formula; case; method; remark; energy change from the stoichiometric interface (relative to O2 at 0 K, uncorrected) [eV per O removed]
MFM capacitor at 0 V (ferroelectric: Pca21 Hf0.5Zr0.5O2 (001), both electrodes: Si-terminated CoSi2 (001)); 8 cation planes thick, ordered alloy, fluorite-type CoSi2 strained to fit the film, abrupt single-domain model, polarization counted from cubic fluorite, with 1 O removed for each outermost cation at its top interface, polarized away from the top interface; r2SCAN+rVV10; "not checked against measurements; the electrode is strained by up to 5.1%; includes any change in the interface's reconstruction"; 4.01
ferroelectric Pca2_1 Hf0.5Zr0.5O2(001) film sandwiched between Mo(110) electrodes under short-circuit conditions; 8 cation planes thick, ordered alloy, bcc Mo strained to fit the film, abrupt single-domain model, polarization counted from cubic fluorite, with 1/2 O removed for each outermost cation at its top interface, polarized toward the top interface; PBEsol on r2SCAN+rVV10 geometries; "not checked against measurements; includes any change in the interface's reconstruction"; 4.48
a shorted capacitor of polar (Pca21) Hf0.5Zr0.5O2 (111) between Ru(0001) electrodes; 6 cation planes thick, ordered alloy, hcp Ru strained to fit the film, abrupt single-domain model, polarization counted from cubic fluorite, with 1/2 O removed for each outermost cation at its top interface, polarized toward the top interface; r2SCAN+rVV10; "not checked against measurements; includes any change in the interface's reconstruction"; 3.86
ferroelectric Pca2_1 Hf0.5Zr0.5O2(001) film sandwiched between W(110) electrodes under short-circuit conditions; 8 cation planes thick, ordered alloy, bcc W strained to fit the film, abrupt single-domain model, polarization counted from cubic fluorite, with 1 O removed for each outermost cation at its top interface, polarized toward the top interface; PBEsol with a finer k-mesh on r2SCAN+rVV10 geometries; "not checked against measurements; includes any change in the interface's reconstruction"; 4.60
(001)-oriented polar orthorhombic Hf0.5Zr0.5O2 (space group Pca2_1) between short-circuited titanium-terminated TiN(111) electrodes; 8 cation planes thick, ordered alloy, rock-salt TiN strained to fit the film, abrupt single-domain model, polarization counted from cubic fluorite, with 1/2 O removed for each outermost cation at its top interface, polarized away from the top interface; PBEsol on r2SCAN+rVV10 geometries; "not checked against measurements; the film became distorted at an interface; the reference film became distorted at an interface; includes any change in the interface's reconstruction"; 5.29